First-principles data

Q: What does r2SCAN+rVV10 give for the Ag2 Hg1 S1 Se3 Sn1(110) surface (Cm)?
A: The electron affinity at the semilocal level is 5.32 eV and the semilocal IP is 5.44 eV.

Q: What does r2SCAN+rVV10 give for the (110) surface of AgMn2InTe4 (I-42m)?
A: The electron affinity at the semilocal level is 4.23 eV and the semilocal IP is 5.71 eV.

Task: estimate the r2SCAN+rVV10 result for the (100) surface of CsRbLiGaAs2 (Pbcm) (remark: about 0.4 eV more on a face of like energy).
Answer: electron affinity at the semilocal level 0.12 eV and semilocal IP 1.21 eV

Q: What does r2SCAN+rVV10 give for the Ba2 Cu2 F1 Mg1 O5 Sc1 Se1 Sr2 Te1(001) surface (Pmma)?
A: The electron affinity at the semilocal level is -0.17 eV and the semilocal IP is 1.80 eV.

Task: estimate the r2SCAN meta-GGA result for the F1 N1 O1 Sr3(001) surface (P2$_{1}$/m).
Answer: electron affinity at the semilocal level 0.49 eV and semilocal IP 2.53 eV

Q: What does r2SCAN meta-GGA give for the orthorhombic perovskite NdLuO$_{3}$(100) surface (remark: about 0.4 eV more on a face of like energy; 4f levels left out)?
A: The electron affinity at the semilocal level is 0.67 eV and the semilocal IP is 5.70 eV.

Q: What does r2SCAN+rVV10 give for the Cu1 Nb1 O3(110) surface (C2/m)?
A: The electron affinity at the semilocal level is 5.09 eV and the semilocal IP is 6.36 eV.

Q: What does r2SCAN+rVV10 give for the Al1 O6 Sm3(112) surface (P2$_{1}$/c) (remark: about 0.5 eV more on a face of like energy; 4f levels left out)?
A: The electron affinity at the semilocal level is 1.17 eV and the semilocal IP is 6.02 eV.

Q: What does r2SCAN meta-GGA give for the (010) surface of Zn3TeS2 (Cc)?
A: The electron affinity at the semilocal level is 3.84 eV and the semilocal IP is 5.81 eV.

Task: estimate the r2SCAN+rVV10 result for the Al1 Ga2 In1 O6(110) surface (C2/c) (remark: about 0.6 eV more on a face of like energy).
Answer: electron affinity at the semilocal level 4.39 eV and semilocal IP 7.14 eV

Task: estimate the r2SCAN+rVV10 result for the (011) surface of α-LiUO2(AsO4) (P-1).
Answer: electron affinity at the semilocal level 5.50 eV and semilocal IP 8.18 eV

Task: estimate the r2SCAN meta-GGA result for the (001) surface of RbSc3Ta2W2O16 (C2/m).
Answer: electron affinity at the semilocal level 3.30 eV and semilocal IP 6.70 eV

Task: estimate the r2SCAN+rVV10 result for the Bi1 O6 Ru1 Ti1(0001) surface (P312).
Answer: electron affinity at the semilocal level 4.14 eV and semilocal IP 4.79 eV

Q: What does r2SCAN+rVV10 give for a (001) slab of AlTaO$_{4}$ (aluminium tantalate) (C2/m)?
A: The electron affinity at the semilocal level is 2.93 eV and the semilocal IP is 7.56 eV.

Task: estimate the r2SCAN+rVV10 result for the C1 La1 N2 O2 Y1(111) surface (P2/m).
Answer: electron affinity at the semilocal level 1.40 eV and semilocal IP 5.45 eV

Task: estimate the r2SCAN+rVV10 result for the Ag3 F6 In1(11$\bar{2}$0) surface (R$\bar{3}$).
Answer: electron affinity at the semilocal level 5.58 eV and semilocal IP 6.83 eV

Q: What does r2SCAN meta-GGA give for the (01-12) surface of Sc2(CN2)3 (R-3c)?
A: The electron affinity at the semilocal level is 3.29 eV and the semilocal IP is 6.98 eV.

Q: What does r2SCAN+rVV10 give for the H2 O4 Pb3(110) surface (I$\bar{4}$)?
A: The electron affinity at the semilocal level is 2.32 eV and the semilocal IP is 4.95 eV.

Q: What does r2SCAN+rVV10 give for the (110) surface of Zn2GeSiAs4 (I-4)?
A: The electron affinity at the semilocal level is 4.15 eV and the semilocal IP is 5.16 eV.

Q: What does r2SCAN+rVV10 give for the Cu2 Se3 Si1(010) surface (Cc)?
A: The electron affinity at the semilocal level is 4.32 eV and the semilocal IP is 5.03 eV.

Q: What does r2SCAN+rVV10 give for the Ba4 Na2 O5(211) surface (P$\bar{1}$)?
A: The electron affinity at the semilocal level is 0.07 eV and the semilocal IP is 3.22 eV.

Task: estimate the r2SCAN+rVV10 result for the Nb2 O8 Rb1 Ta1(010) surface (Cmc2$_{1}$).
Answer: electron affinity at the semilocal level 2.22 eV and semilocal IP 5.47 eV

Task: estimate the r2SCAN+rVV10 result for the Cr1 In1 Nb1 O7(010) surface (P$\bar{1}$) (remark: about 1.0 eV more on a face of like energy).
Answer: electron affinity at the semilocal level 5.08 eV and semilocal IP 7.90 eV

Q: What does r2SCAN+rVV10 give for the Ca1 O3(100) surface (Aea2) (remark: about 0.3 eV more on a face of like energy)?
A: The electron affinity at the semilocal level is 2.05 eV and the semilocal IP is 5.01 eV.